Computed values

B2GP-PLYP-D3(BJ)//ωB97X-D3(BJ) run on gaseous Nb(SiH3)F4, name: tetrafluoro(silyl)niobium (remark: not checked against measurements) finished: vertical IP = 10.29 eV, AIE (cation rearranges) = 7.85 eV, vertical EA = 1.19 eV, EA (adiabatic) = 2.05 eV, vertical detachment energy of the anion = 2.66 eV
B2GP-PLYP-D3(BJ)//ωB97X-D3(BJ) run on gaseous Rh(CO)(PH3), name: carbonyl(phosphine)rhodium (remark: not checked against measurements) finished: vertical IP = 7.45 eV, vertical EA = 1.36 eV, EA (adiabatic) = 1.76 eV, vertical detachment energy of the anion = 2.25 eV
r2SCAN-D4//ωB97X-D3(BJ) run on gaseous InCl(NMe3), name: chloro(trimethylamine)indium (remark: not checked against measurements) finished: vertical IP = 7.90 eV, adiabatic ionisation potential (AIP) = 7.63 eV, EA (adiabatic) = 0.26 eV, vertical detachment energy of the anion = 0.38 eV
r2SCAN-D4//ωB97X-D3(BJ) run on gaseous BiPh2, name: diphenylbismuth (remark: not checked against measurements) finished: vertical IP = 6.71 eV, adiabatic ionisation potential (AIP) = 6.67 eV, vertical EA = 1.36 eV, EA (adiabatic) = 1.47 eV, vertical detachment energy of the anion = 1.45 eV
PBE0-D3(BJ)//ωB97X-D3(BJ) run on gaseous InClI2, name: chlorodiiodoindium (remark: not checked against measurements) finished: vertical IP = 9.57 eV, adiabatic ionisation potential (AIP) = 9.37 eV, EA (adiabatic) = 2.45 eV
r2SCAN-D4//ωB97X-D3(BJ) run on gaseous Zr(SH), name: (sulfanyl)zirconium (remark: not checked against measurements; a ground state's spin is unsure; the neutral has a lower form) finished: vertical IP = 6.58 eV, adiabatic ionisation potential (AIP) = 6.47 eV, vertical EA = 0.81 eV, AEA (anion rearranges) = 2.55 eV
r2SCAN-D4//ωB97X-D3(BJ) run on gaseous RuH2(PF3)3, name: dihydridotris(trifluorophosphine)ruthenium (remark: not checked against measurements) finished: vertical IP = 9.66 eV, AIE (cation rearranges) = 8.11 eV, vertical EA = 1.65 eV, EA (adiabatic) = 2.36 eV, vertical detachment energy of the anion = 3.10 eV
B2GP-PLYP-D3(BJ)//ωB97X-D3(BJ) run on gaseous NF2, name: nitrogen difluoride (remark: not checked against measurements) finished: vertical IP = 12.14 eV, adiabatic ionisation potential (AIP) = 11.69 eV, vertical EA = 0.39 eV, EA (adiabatic) = 1.04 eV, vertical detachment energy of the anion = 1.56 eV
r2SCAN-D4//ωB97X-D3(BJ) run on gaseous Ru(tBu-dad), name: (1,4-di-tert-butyl-1,4-diazabutadiene)ruthenium (remark: not checked against measurements; a ground state's spin is unsure) finished: vertical IP = 5.38 eV, adiabatic ionisation potential (AIP) = 5.27 eV, vertical EA = 0.43 eV, EA (adiabatic) = 0.56 eV
B2GP-PLYP-D3(BJ)//ωB97X-D3(BJ) run on gaseous TeOF2, name: difluorooxotellurium (remark: not checked against measurements) finished: vertical IP = 11.66 eV, adiabatic ionisation potential (AIP) = 11.16 eV, vertical EA = 0.52 eV, vertical detachment energy of the anion = 3.34 eV
B2GP-PLYP-D3(BJ)//ωB97X-D3(BJ) run on gaseous P4, name: tetraphosphorus finished: vertical IP = 9.63 eV
r2SCAN-D4//ωB97X-D3(BJ) run on gaseous CoMe(CO)2, name: dicarbonyl(methyl)cobalt (remark: not checked against measurements) finished: vertical IP = 8.35 eV, vertical EA = 1.19 eV, EA (adiabatic) = 1.70 eV, vertical detachment energy of the anion = 1.77 eV
CCSD(T)//ωB97X-D3(BJ) run on gaseous ZnH(NMe2), name: (dimethylamido)hydridozinc (remark: not checked against measurements) finished: vertical IP = 7.82 eV, adiabatic ionisation potential (AIP) = 7.65 eV
PBE0-D3(BJ)//ωB97X-D3(BJ) run on gaseous Ir(chd), name: (1,3-cyclohexadiene)iridium (remark: not checked against measurements) finished: vertical IP = 6.21 eV, adiabatic ionisation potential (AIP) = 6.02 eV, vertical EA = 0.51 eV, EA (adiabatic) = 0.68 eV, vertical detachment energy of the anion = 0.77 eV
ωB97M-V//ωB97X-D3(BJ) run on gaseous RuCl(CO)3, name: tricarbonylchlororuthenium (remark: not checked against measurements) finished: vertical IP = 9.14 eV, adiabatic ionisation potential (AIP) = 8.06 eV, vertical EA = 2.35 eV, vertical detachment energy of the anion = 3.46 eV
r2SCAN-D4//ωB97X-D3(BJ) run on gaseous SeH(NH2), name: amidohydridoselenium (remark: not checked against measurements) finished: vertical IP = 9.24 eV, adiabatic ionisation potential (AIP) = 8.25 eV, adiabatic EA with the anion optimized to a complex of weakly interacting fragments = 0.31 eV, negative-ion vertical detachment energy (ion made up of loosely held fragments) = 2.51 eV
ωB97M-V//ωB97X-D3(BJ) run on gaseous SiCl3(NMe2), name: trichloro(dimethylamino)silane (remark: not checked against measurements) finished: vertical IP = 9.19 eV, adiabatic ionisation potential (AIP) = 8.56 eV, EA (adiabatic) = 0.18 eV, vertical detachment energy of the anion = 2.34 eV
ωB97M-V//ωB97X-D3(BJ) run on gaseous AuCl(PMe3), name: chloro(trimethylphosphine)gold (remark: not checked against measurements) finished: vertical IP = 9.05 eV, adiabatic ionisation potential (AIP) = 8.89 eV
ωB97M-V//ωB97X-D3(BJ) run on gaseous IrCp(thf), name: (cyclopentadienyl)(tetrahydrofuran)iridium (remark: not checked against measurements; a ground state's spin is unsure) finished: vertical IP = 5.50 eV, adiabatic ionisation potential (AIP) = 5.30 eV, adiabatic EA with the anion optimized to a complex of weakly interacting fragments = 0.21 eV, negative-ion vertical detachment energy (ion made up of loosely held fragments) = 1.32 eV
CCSD(T)//ωB97X-D3(BJ) run on gaseous RuI2(CO)2, name: dicarbonyldiiodoruthenium (remark: not checked against measurements) finished: vertical IP = 8.48 eV, adiabatic ionisation potential (AIP) = 8.47 eV, EA (adiabatic) = 3.13 eV
CCSD(T)//ωB97X-D3(BJ) run on gaseous Si(SiH3)Cl, name: chloro(silyl)silicon finished: vertical IP = 8.64 eV, adiabatic ionisation potential (AIP) = 8.20 eV
B2GP-PLYP-D3(BJ)//ωB97X-D3(BJ) run on gaseous BaI2, name: barium diiodide (remark: not checked against measurements) finished: vertical IP = 8.47 eV, AIE (cation rearranges) = 7.75 eV, EA (adiabatic) = 1.18 eV
ωB97M-V//ωB97X-D3(BJ) run on gaseous Rh(O2CH)3, name: tris(formato)rhodium (remark: not checked against measurements; far from the other functionals) finished: vertical IP = 9.93 eV, adiabatic ionisation potential (AIP) = 9.76 eV
r2SCAN-D4//ωB97X-D3(BJ) run on gaseous MnI(CO)2, name: dicarbonyliodomanganese (remark: not checked against measurements) finished: vertical IP = 7.68 eV, adiabatic ionisation potential (AIP) = 7.43 eV, EA (adiabatic) = 2.18 eV
B2GP-PLYP-D3(BJ)//ωB97X-D3(BJ) run on gaseous Mo(CO)3(PH3), name: tricarbonyl(phosphine)molybdenum (remark: not checked against measurements) finished: vertical IP = 7.98 eV, adiabatic ionisation potential (AIP) = 7.71 eV, vertical EA = 1.09 eV, EA (adiabatic) = 1.26 eV, vertical detachment energy of the anion = 1.33 eV
B2GP-PLYP-D3(BJ)//ωB97X-D3(BJ) run on gaseous Nb(NH2)3, name: triamidoniobium (remark: not checked against measurements) finished: vertical IP = 6.41 eV, adiabatic ionisation potential (AIP) = 5.68 eV
r2SCAN-D4//ωB97X-D3(BJ) run on gaseous B(OMe), name: methoxoboron (remark: not checked against measurements) finished: vertical IP = 8.99 eV, adiabatic ionisation potential (AIP) = 8.68 eV
B2GP-PLYP-D3(BJ)//ωB97X-D3(BJ) run on gaseous c-C4H2F6, name: 1,1,2,2,3,3-hexafluorocyclobutane finished: vertical IP = 11.97 eV
PBE0-D3(BJ)//ωB97X-D3(BJ) run on gaseous CaMe2, name: dimethylcalcium (remark: not checked against measurements) finished: vertical IP = 7.11 eV, adiabatic ionisation potential (AIP) = 6.91 eV, vertical EA = 0.58 eV, EA (adiabatic) = 0.74 eV, vertical detachment energy of the anion = 0.76 eV
ωB97M-V//ωB97X-D3(BJ) run on gaseous InO2, name: indium dioxide (remark: not checked against measurements) finished: vertical IP = 9.66 eV, vertical EA = 3.40 eV, EA (adiabatic) = 3.54 eV, vertical detachment energy of the anion = 3.69 eV
B2GP-PLYP-D3(BJ)//ωB97X-D3(BJ) run on gaseous AsH(NMe2), name: (dimethylamido)hydridoarsenic (remark: not checked against measurements) finished: vertical IP = 6.80 eV, adiabatic ionisation potential (AIP) = 6.68 eV, vertical EA = 0.31 eV, EA (adiabatic) = 0.85 eV, vertical detachment energy of the anion = 1.15 eV
r2SCAN-D4//ωB97X-D3(BJ) run on gaseous W(CF3)F5, name: pentafluoro(trifluoromethyl)tungsten (remark: not checked against measurements) finished: vertical IP = 11.68 eV, AIE (cation rearranges) = 9.55 eV, vertical EA = 2.31 eV, EA (adiabatic) = 3.25 eV, vertical detachment energy of the anion = 3.84 eV